At the r²SCAN+D3(BJ) level, C22H12O4 [P-1] shows a bulk modulus K of 12 GPa. According to GGA-PBEsol, ZnInGaSe3Te [P1] has a me* of 0.12 mₑ. At the DFT-LDA level, Mg4Cd2STe5 [P3m1] shows a V/N of 24.8 Å3/atom. At the rVV10 level, Sr4PdCuZn2 [P-6m2] shows a V/N of 33.1 Å3/atom. At the GGA-PBEsol level, InAlGe2O7 [C2/m] shows a V/N of 11.6 Å3/atom. At the BEEF-vdW level, Rb2CdPbTe4 [I-42m] (remark: without LO-TO splitting) shows a highest optical phonon frequency at Γ of 144 cm^-1. According to GGA-PBEsol, MnPdNi4 [F-43m] (noncollinear tetrahedral spin configuration) has a net magnetization of 0.00 μ_B/atom. At the GGA-PBEsol level, HfNbMn3Ge4 [Fmm2] shows a V/N of 14.4 Å3/atom.